Computed values

| Formula | Symmetry | Method | Result |
|---|---|---|---|
| MgNpO6Ru | P-31c, no. 163 | r²SCAN | mean atomic volume 11.8 Å³ per atom |
| FeO6Si2 | C2, no. 5 | r²SCAN+U | theoretical energy band gap 0.39 eV |